DFT results

Formula; Symmetry; Theory; Remark; Excess of the least direct gap over the band gap by DD-r2SCANH [eV]
GeAs2; Pbam; DD-r²SCANH with spin-orbit coupling; -; 0.04
Ag2VO6As; P-1; DD-r²SCANH with spin-orbit coupling; -; 0.04
W2SmTlO8; C2/c; DD-r²SCANH; 4f levels left out; 0.10
ErSF; P4/nmm; DD-r²SCANH; 4f levels left out; 0.00
CdHgMg2S4; I-42m; DD-r²SCANH with spin-orbit coupling; -; 0.00